Compound; System; Method; Remark; Longitudinal sound speed along c at open circuit [km/s]
wurtzite AlN; (0001) film at -3% biaxial strain; r²SCAN; not checked against measurements; 11.91